DFT results

gaseous MoO(OEt)⁻, triplet, anion of: ethoxooxomolybdenum | ωB97X-D3(BJ) | shortest center-to-ligand Mo-O distance: 1.703 angstrom | longest center-to-ligand Mo–O distance: 1.919 angstrom | angle subtended at Mo by two O atoms: 142 deg
gaseous NiCpH, name: (cyclopentadienyl)hydridonickel | ωB97M-V without VV10//ωB97X-D3(BJ) (remark: not checked against measurements) | average static electronic dipole polarizability: 11.9 Å^3
diamond cubic Si (Fd-3m), Ga on Si's site, charge -1 | PBEsol (partly with r2SCAN force constants) + T-matrix (remark: not checked against measurements) | resonance frequency for phonon scattering: 2.8 THz
polar orthorhombic ZrO2 (space group Pca2₁), in-plane cell vectors of the polar phase's (001) plane scaled by +2% biaxial strain, own orientation of lowest energy | LDA (remark: not checked against measurements) | energy relative to the polar orthorhombic Pca2_1 film: -9.6 meV per formula unit
surface reaction Al(CH3CH(CH2)CH3)3(ads) + Ti(CH3)Cl3(ads) → Al(CH3CH(CH2)CH3)3Cl(ads) + Ti(CH3)Cl2(ads) on Al-terminated γ-TiAl(110) | r2SCAN+rVV10//rev-vdW-DF2 (remark: the same calculation in rev-vdW-DF2 missed its lab check; the saddle is only one stage's, and another may be higher; DFT didn't follow the whole path; the slab's lower magnetic state isn't used) | Ea relative to separately adsorbed reactants: 0.75 eV
bcc W Σ3 (111)[1-10] symmetric tilt grain boundary containing P solute, A = 0.70 nm² per solute | PBEsol (remark: only its sign in r2SCAN was checked against measurements) | change in Griffith work of interfacial separation per solute atom (Rice-Wang, negative if embrittling), solute at the energetically preferred site on either fracture surface: -0.71 eV
ordered Hf0.5Zr0.5O2 (Pc), complex formed by a silicon atom occupying a hafnium lattice site and a carbon atom occupying an oxygen lattice site (SiHf–CO), polar orthorhombic phase, Hf and Zr in alternate (001) planes, charge -2, on the O site with 2 Hf at 2.13 to 2.25 Å and 2 Zr at 2.13 to 2.26 Å, atom: C with 1 Si at 1.82 Å, 2 Zr at 2.17 to 2.25 Å and 1 Hf at 2.29 Å, part of the defect | r2SCAN | C Bader charge q (ground state): -2.06 e
the reaction TiF* → Ti* + F* on Si/Ti-terminated C54-TiSi2(131) (axes a < b < c) | RPBE//rev-vdW-DF2 | forward barrier Ea,fwd, referenced to the adsorbed reactant: 1.16 eV
zinc-blende SiGe (F-43m), interstitial vanadium (V, which isn't a vacancy), an ordered alloy, net spin 2 μB at charge +1 and 1 μB at charge 0, in a metastable form at charge +1 | DD-r2SCAN + one-dimensional multiphonon theory with HSE06 coupling (remark: the spin is unsure; from an extrapolated curve; near or past the s-wave limit, so it only shows fast capture; such values missed their lab check badly, and real capture can be far faster) | σn (direct multiphonon, 300 K, q = +1): 1.4e-14 cm²
reaction Ni(EtCp)2(g) + 2 SiH3N(CH3)2(g) → NiSi2(s) + 2 cyclo[C(CCH2)CHCHCHCH](g) + 2 CH3NCH2(g) + 7 H2(g) | RPBE//rev-vdW-DF2 (remark: this method missed its lab check, putting depositions too far uphill) | ZPE-uncorrected reaction energy (electronic energies only): 6.09 eV | Gibbs free energy change at 200 °C for gaseous reactants and products each at 1 bar: -0.07 eV | Gibbs free energy change at 300 °C for gaseous reactants and products each at 1 bar: -1.10 eV | Gibbs free energy change at 400 °C for gaseous reactants and products each at 1 bar: -2.14 eV
PF3 adsorbed on the Al/Ir termination of IrAl(110) | rev-vdW-DF2 | minimum adsorbate–surface P–Ir distance: 2.17 angstrom | d_max(F-P) within the adsorbate: 1.58 angstrom
a-InGaZnO4 cooled at a rate of 270 × 10¹² K/s, Ga atom (bonded to 4 O; 3.96 Å from the defect) at interstitial H (charge -1; as a hydroxyl; nearest metals Zn at 2.5 Å, Ga at 2.8 Å, In at 2.9 Å, Zn at 3.0 Å and Ga at 3.1 Å) | HSE06 on r2SCAN geometries (remark: such values missed their lab check; a learned potential made the glass; metals trap two of the electrons, and in HSE06 such forms are almost never as stable as charge +1; includes a lasting rearrangement of the glass) | C_Q (e²qQ/h) of ⁷¹Ga: -22.9 MHz